(0001̄) face of 4H-SiC with one hydrogen atom bonded to every surface carbon atom, etch step H(g) → H (on the site's own C), with the surface's Si-C (the named bond) parted, which frees CH4 (the first reaction of H• near the C-Si back bond of (*Si)CH3; once the site has reacted with 2 H2), cell area 0.98 nm² by r²SCAN+rVV10 (remark: on the hexagonally stacked one of this polytype's two terraces) -> C-H distance at the transition state (a bond that the reaction forms) 1.73 Å, lower limit of the transition-state imaginary vibrational frequency 937 cm⁻¹